Calculated properties

We ran HSE06 on Al$_2$CuNi (space group P4/mmm) (+2% biaxial strain in the (001) plane) and found that its calculated bandgap is 0.00 eV.
When Cr$_7$Sn (space group I4/mmm) is calculated with SOGGA (remark: doubtful), the calculated bandgap is 0.00 eV.
When Sn4N2TeSe (space group P-6m2) is calculated with LDA, the calculated bandgap is 0.00 eV.
We ran HSE06 on RuTi$_3$Zn$_2$ (space group I4/mmm) (I4/mmm order with 67% unlike pairs) and found that its calculated bandgap is 0.00 eV.
When Ag$_4$Ba$_2$InPb$_3$ (space group P-4m2) is calculated with MS-B86bl, the calculated bandgap is 0.00 eV.
When Au$_2$PdY$_4$Zn (space group R-3m) (on the lattice of Y4PdCu2Zn) is calculated with HISS+SOC, the calculated bandgap is 0.00 eV.
We ran TASK on Ag$_2$CuSnTe$_4$ (space group Aem2) and found that its calculated bandgap is 0.00 eV.
We ran evGW0@r2SCAN on Pb2Al2O5 (space group Immm) and found that its calculated bandgap is 3.92 eV.
We ran DD-r2SCANH on F$_3$O$_3$Tl$_3$W (space group R3) (at 4 GPa) and found that its calculated bandgap is 4.72 eV.
When HgMg3Se3Te (space group P3m1) is calculated with PBEsol, the calculated bandgap is 0.50 eV.
When FePd4Zn (space group P4/mmm) (+1.2% shear strain between [110] and [001]) is calculated with PBEsol+DMFT (remark: not the ground state), the calculated bandgap is 0.00 eV.
We ran PBEsol on iron monoboride (FeB) (space group P-6m2) (+0.75% uniaxial strain along [1-100]) and found that its calculated bandgap is 0.00 eV. Measurements on unstrained FeB (Pnma) find a band gap of 0 eV (a metal, no gap).